DFT results

optB88-vdW run on GaO6Sc3 (R3, No. 146), (0001) in-plane biaxial strain of -0.5% finished: volume per atom = 11.3 Å³/atom
DFT-PBE run on GaS, sheet, +1.2% biaxial strain in its plane finished: min. optical phonon freq. at Γ (imag. as negative) = 67.77 cm-1
PET-MAD-S 1.6 (machine-learned potential) run on Al2InN6Sc3 (P3m1, No. 156) finished: min. optical phonon freq. at Γ (imag. as negative) = 68.49 cm-1
DFT-PBE run on SbTe2, sheet finished: computed band-gap energy = 0.00 eV
PBE+D3(BJ) run on Bi2I2SbTa (P-6m2, No. 187) finished: volume per atom = 28.4 Å³/atom
DFT-PBE run on HfZr2N3 (P-3m1), +2% biaxial strain in the (0001) plane, other dimensions held finished: average nearest-neighbor distance ⟨dNN⟩ = 2.302 angstrom, distance from hafnium to the closest atom in its first coordination shell = 2.278 angstrom, distance from Hf to its farthest first-shell neighbor = 2.289 angstrom
DFT-PBE run on Sc2GeHfO7 (Cm), +1% biaxial strain in the (001) plane finished: volume per atom = 14.0 Å³/atom
DFT-PBEsol run on TiSiO4 (Cmmm) finished: distance from O to its farthest first-shell neighbor = 1.993 angstrom
DFT (LDA) run on ordered Mo0.75W0.25S1.25Se0.75 (P3m1, No. 156) finished: computed band-gap energy = 0.51 eV
MACE-MPA-0 (machine-learned potential) run on Ag5Cu2In3 (Pm, No. 6), (001) in-plane biaxial strain of -1.5% finished: volume per atom = 19.1 Å³/atom
DFT-PBEsol run on In3GaN4 (Pm), -1% biaxial strain in the (010) plane finished: lattice parameter a = 8.087 angstrom, length of lattice vector b = 3.467 angstrom, cell parameter along the c axis = 8.129 angstrom, ρ = 6.868 g/cm^3, average nearest-neighbor distance ⟨dNN⟩ = 2.053 angstrom, distance from nitrogen to the closest atom in its first coordination shell = 1.929 angstrom
DFT-PBE run on C2Ge2HfSi3 (P3m1, No. 156) finished: computed band-gap energy = 0.00 eV